Computed values

[RPBE//rev-vdW-DF2] Me-amd adsorbed on Rh(111), Me-amd: N,N'-dimethylacetamidinate (remark: the same calculation in rev-vdW-DF2 missed its lab check): formation energy (against CH4(g), NH3(g) and H2(g)) = 5.14 eV
[transition-state theory on RPBE//r2SCAN+rVV10] a-SiO2 with 4.1 surface OH sites per nm², etch step (*O)Si(OH)3 + HCOOH(g) → *OH + Si(OCHO)(OH)3(g) (HCOOH breaking the last Si-O back bond; once the site has reacted with 2 H2O), scission of the 1.63 Å bond at the Si with starting Si-O bonds of 1.61, 1.61, 1.63 and 1.65 Å, in-plane cell area 1.45 nm² (remark: r2SCAN+rVV10 missed its lab check on barriers; a higher saddle may lie on the way; one patch of a glass that a learned potential made; one site of one small amorphous model; the products lie above the transition state; the surface is metastable, as it has a lower form): log10 of the rate of crossing the barrier in s⁻¹ (from the gas at 1 Torr, per free site, 250 °C) = -21.4, log10 of the rate of crossing the barrier in s⁻¹ (from the gas at 1 Torr, per free site, 600 °C) = -12.9, log10 of the rate constant of crossing the barrier in s⁻¹ (from the adsorbed state, 25 °C) = -26.9
[rev-vdW-DF2] the reaction CH2CCH* → CHCCH* + H* on Si-terminated PtSi(011) (axes b < a < c) (remark: not checked against measurements): reaction energy (each species adsorbed separately) = -0.40 eV
[r2SCAN with semicore states] amorphous indium-zinc oxide (1:1 In:Zn), O atom (bonded to 2 In and 2 Zn at 1.97 to 2.25 Å), melt-quench model no. 1, without defects (remark: such values missed their lab check; a learned potential made the glass): quadrupole coupling C_Q of ¹⁷O = 0.70 MHz
[HSE06 on r2SCAN geometries] amorphous InGaZnO4 (a-InGaZnO4), In atom (bonded to 5 O and 1 H; to 6 O without the defect; 2.07 Å from the defect) at an O vacancy holding one H (charge +1; as H on metal; the missing O was bonded to 1 In and 3 Zn; nearest metals Zn at 1.8 Å, Zn at 2.0 Å, In at 2.2 Å, Zn at 2.6 Å and Ga at 3.3 Å) (remark: such values missed their lab check, which had only other elements; a learned potential made the glass): quadrupole coupling C_Q of ¹¹⁵In = 181 MHz
[r2SCAN+rVV10] B-doped wurtzite GaN with B on 8.33% of cation sites, (0001) film, equibiaxial strain +1%, one SQS realization (Ga44B4N48), lowest unconstrained path found for polarization switching in 48 f.u. (remark: not checked against measurements): switching barrier = 113.3 meV per formula unit
[scalar-relativistic LDA] an isolated pair of neutral B and Tc atoms, lowest electronic state found, spin-unrestricted (remark: unlike r2SCAN's): net number of unpaired spins (0.9 Å apart) = 0.00
[HSE06 on r2SCAN+rVV10 geometries] In-doped wurtzite Ga0.75Sc0.25N with In on 2.08% of cation sites, stress-free, single Ga35Sc12InN48 special quasirandom structure, collective polarization reversal through the hexagonal-BN-like intermediate (remark: not checked against measurements): switching barrier = 276.5 meV per formula unit
[HSE06+rVV10 on r2SCAN+rVV10 geometries] Cr adatom on a free-standing 1H-WSe2 monolayer with two neighbouring V_Se2 column vacancies, top and bottom Se missing in each (remark: the same calculation in r2SCAN+rVV10 missed its lab check): binding energy (at its deepest site, against the free atom, positive if bound) = 2.92 eV, energy relative to the free atom (at the transition state for passing through) = -1.02 eV, energy relative to an adatom on the pristine sheet (at its deepest site) = -2.17 eV, energy relative to an adatom on the pristine sheet (at the transition state for passing through) = -0.27 eV
[r2SCAN-D4//ωB97X-D3(BJ)] gaseous Ta(SiH3)F4, name: tetrafluoro(silyl)tantalum (remark: not checked against measurements; an electronic state is unsure): vertical electron affinity = 0.78 eV
[transition-state theory on r2SCAN+rVV10] pristine C54-TiSi2(001), bis(dimethylamino)dimethylsilane adsorbed, lateral cell area 1.57 nm², under 10 Pa of gas (remark: not checked against measurements; the slab has a lower form): log10 of the equilibrium fractional coverage by the intact molecule, ignoring reactions (250 °C) = -3.9
[PBEsol] anatase TiO2 co-doped with 1 La and 1 P on Ti sites per 8 formula units, most stable configuration found, fully relaxed cell, P1 symmetry, ideal anatase axes with a ≤ b (remark: not checked against measurements; the anatase cell is probably only metastable; the anatase cell is partly reconstructed): lattice constant a = 3.838 Å, lattice constant b = 3.903 Å, lattice constant c = 10.419 Å, volume per formula unit = 38.80 Å³, largest deviation of a cell angle from 90° = 4.6 degrees